First-principles data

| Formula | Symmetry | Theory | R2SCAN gap without the coupling [eV] |
|---|---|---|---|
| Rb2PtI2Br4 | I4/mmm | DFT (r2SCAN) | 0.78 |